DFT results

FeNb3Se6 (space group P6322) was studied in DFT (r2SCAN), where its formation energy equals -0.9 eV per atom.

Within DFT (r2SCAN), EuNaAsS₄ (space group Ama2, #40) is found to have a formation energy of -1.1 eV per atom.

Fe₂CeLaO₆ (space group Pmc2₁, #26) was studied in r2SCAN+U, where its formation energy equals -2.8 eV per atom.

Within optB86b-vdW, GaCsCl₄ (space group Pmn2₁, #31) is found to have a formation energy of -1.7 eV per atom.